DFT results

* LiGdAuAl [F-43m]: r2SCAN energy above hull (E_hull) 11 meV/atom, cohesion energy 3.77 eV per atom, D_calc 8.53 g/cm³, ΔE_f with SOC -0.639 eV per atom